According to DFT-PBE, dolomite-type CaB₂SnO₆ (remark: without LO-TO splitting) has a highest Γ-point phonon frequency of 1195 cm-1.